r²SCAN on HSE06 geometries predicts that a vacancy of N next to a vacancy of Si in Si2N2O in Cmc21 (charge +1, spin 1, about C1 symmetry, nucleus: Si with 1 O at 1.62 Å and 3 N at 1.72 to 1.74 Å, 1.72 Å from the atom with the most spin, mean of 2 alike) has a local spin population from Voronoi analysis of 0.002 electrons.
HSE06 on r²SCAN+rVV10 geometries gives tetragonal (P42/nmc) HfO2 with Sc on 3.12% of the cation sites and F on 1.56% of the anion sites (stress-free, one quasi-random Hf31ScO63F cell) (remark: not checked against measurements) a calculated bandgap (counting any defect levels) of 6.32 eV.
scalar-relativistic PBE0 predicts that an isolated system of one neutral titanium atom and one neutral tungsten atom (lowest electronic state found, spin-unrestricted) (remark: unlike r2SCAN's) has a N↑ − N↓ at 1.8 Å separation of 2.
DD-PBE0 on HSE06 geometries gives an oxygen-site vacancy adjacent to an aluminum-site vacancy in theta-aluminum(III) oxide (charge -2, spin 1/2, on the Al site with 4 O at a mean 1.77 Å and the O site with 3 Al at a mean 1.83 Å, about Cs symmetry, nucleus: O with 4 Al at 1.81 to 2.02 Å, 1.99 Å from the atom with the most spin) an isotropic hyperfine parameter a for ¹⁷O of -92.2 MHz, an A_dip(¹⁷O) (A∥ = A_iso + 2A_dip) of -8.10 MHz, a C_Q(¹⁷O) of -1.31 MHz and a local spin population from Voronoi analysis of 0.067 electrons.
a collision-limit estimate on PBE0-D3(BJ) predicts that the gas-phase reaction SiMe(NH2)3 → SiMe(NH2)2 + NH2 (remark: not checked against measurements) has an upper-bound log10 k(p→∞) at 200 °C, with k in s⁻¹ of -29.9, an upper-bound log10 k(p→∞) at 300 °C, with k in s⁻¹ of -21.3 and an upper-bound log10 k(p→∞) at 400 °C, with k in s⁻¹ of -15.3.
r²SCAN gives tetragonal (P42/nmc) ZrO₂:Gd with Gd at a cation-site fraction of 6.25% and compensating V_O at an O-site fraction of 1.56% (clamped to the polar phase's (001) plane at -3% biaxial strain, in its own lowest orientation, one quasi-random Zr30Gd2O63 cell) (remark: not checked against measurements) a shortest cell edge in the pseudocubic setting of 4.946 Å, an intermediate pseudocubic lattice parameter of 5.133 Å and a largest pseudocubic lattice parameter of 5.262 Å.
PBEsol on HSE06 geometries predicts that the carbon interstitial in baddeleyite-type hafnium(IV) oxide (charge +3, spin 1/2, about C1 symmetry, nucleus: O with 4 Hf at 2.10 to 2.26 Å, 3.01 Å from the atom with the most spin) (remark: this charge is never the stable one) has an isotropic hyperfine parameter a for ¹⁷O of -4.62 MHz, an A_dip(¹⁷O) (A∥ = A_iso + 2A_dip) of -3.05 MHz, a C_Q(¹⁷O) of -0.73 MHz and a local spin population from Voronoi analysis of 0.021 electrons.
HSE06 on r²SCAN geometries gives a Ga atom (bonded to 4 O; to 5 O without the defect; 2.38 Å from the defect) at interstitial H (charge +1; as a hydroxyl; nearest metals Ga at 2.4 Å, In at 2.7 Å, In at 2.8 Å, Ga at 3.1 Å and Ga at 3.3 Å) in amorphous oxide of In and Ga in the atomic ratio 1:1 (remark: such values missed their lab check; a learned potential made the glass) a ⁷¹Ga quadrupolar coupling constant C_Q of -15.8 MHz.
PBE0-D3(BJ)//ωB97X-D3(BJ) gives the gas-phase dissociative electron attachment e⁻ + GaMeCl → GaMe + Cl⁻ (remark: not checked against measurements) an E_th (thermochemical, 0 K) of -0.50 eV.
DFT-LDA gives polar orthorhombic (Pca2_1) Hf₀.₅Zr₀.₅O₂, Al on 6.25% of cation sites, Si on 3.12% of cation sites, compensating O vacancies on 1.56% of O sites (stress-free, one quasi-random Zr15Hf14Al2SiO63 cell, lowest unconstrained path found for polarization reversal in 32 formula units) (remark: not checked against measurements; the polar phase is strongly distorted) a polarization switching barrier of 22.9 meV per formula unit.
GGA-PBEsol gives a Σ13 symmetric tilt grain boundary with boundary plane (510) and tilt axis [001] in CsCl-type NiAl (remark: not checked against measurements) a grain boundary energy of 1.093 J m⁻².
a collision-limit estimate on r²SCAN-D4//PBE0-D3(BJ) gives the gas-phase reaction SnEtCl3 → SnCl3 + Et (remark: not checked against measurements) an upper-bound log10 k(p→∞) at 200 °C, with k in s⁻¹ of -7.0, an upper-bound log10 k(p→∞) at 300 °C, with k in s⁻¹ of -2.3 and an upper-bound log10 k(p→∞) at 400 °C, with k in s⁻¹ of 0.9.